{"formula": "amorphous In-Zn oxide (In:Zn = 1:2)", "case": "O vacancy (charge +1)", "xc": "r2SCAN meta-GGA", "remark": "not checked against measurements; a learned potential made the glass; such forms are almost never the stable ones; most sites may ionize in a larger cell; some sites aren't minima in HSE06", "standard deviation σ of the entire electron paramagnetic resonance spectrum due to indium, gallium and hydrogen hyperfine splittings, mean of 17 sites [mT]": 180.8, "second-moment width √M2 of the whole EPR spectrum from In, Ga and H hyperfine couplings (lowest of 17 sites) [mT]": 16.0, "maximum standard deviation of the full EPR spectrum due to In, Ga and H hyperfine coupling among 17 sites [mT]": 367.7, "SD (1σ) of the rms width of the whole EPR hyperfine pattern (In, Ga and H nuclei, 17 sites) [mT]": 98.3}
{"formula": "gas-phase dissociative ionization e⁻ + AlH3(OMe2) → AlH2(OMe2)⁺ + H + 2 e⁻", "xc": "PBE0-D3(BJ)//ωB97X-D3(BJ)", "remark": "not checked against measurements", "thermochemical threshold Eth(0 K) [eV]": 8.87}
{"formula": "O2 adsorbed on aminated monoclinic HfO2(001), with 3.8 bridging NH2 and 3.8 bridging OH per nm²", "case": "coverage 0.95 per nm², intact", "xc": "HSE06-D3//r2SCAN+rVV10", "remark": "not checked against measurements; the surface is metastable, as it has a lower form", "adsorption energy (negative if bound) [eV]": -0.14}
{"formula": "ZrO₂ glass", "case": "one He atom, at one cell's bottleneck, in a ring of 4 Zr and 4 O atoms, centred 0.52 Å from the nearest atom of the undisturbed glass, closest contact He to O 2.23 Å", "xc": "rev-vdW-DF2 on r2SCAN+rVV10 geometries", "remark": "not checked against measurements; a learned potential made the glass; bonds of the glass change", "permeation activation energy EP (maximum along the most favorable pathway through the glass, measured from the free gas) [eV]": 1.87, "bottleneck energy of the easiest diffusion path through the glass, relative to the most stable site [eV]": 1.65}